Computed values

HSE06 on r²SCAN geometries gives an O vacancy (charge +1; the missing O was bonded to 2 Ga and 2 Zn; nearest metals Ga at 1.7 Å, Zn at 2.1 Å, Zn at 2.3 Å, Ga at 2.6 Å and Zn at 3.5 Å) in amorphous InGaZnO4 of low density (5.24 g/cm³) (remark: not checked against measurements; a learned potential made the glass; the structure isn't a minimum in HSE06; this form is never the stable one in HSE06) a standard deviation of the complete electron paramagnetic resonance line shape from hyperfine coupling to indium, gallium and hydrogen nuclei of 78.2 mT, a standard deviation σ of the entire In, Ga and H hyperfine pattern in ESR after removing the nucleus with the largest contribution of 18.9 mT and a spin participation ratio (as a fraction of a cell of about 170 atoms) of 0.033.